Simulation summary

When a surface Mo atom (bonded to O and 10 Mo, and to O of the adsorbate; 1.1 Å below the adsorbate-free surface's top heavy atom) beside intact adsorbed acetylacetone (enol) on 0.5 ML O(3-fold hollow)/Mo(110)-(2×1) (0.89 nm⁻² coverage) is calculated with r²SCAN on r²SCAN+rVV10 geometries (remark: at best metastable, as a reacted form is lower), the Bader charge on Mo in the ground state is 0.58 e and the QTAIM charge of Mo in the presence of the core hole, including the hole's charge is 0.14 e.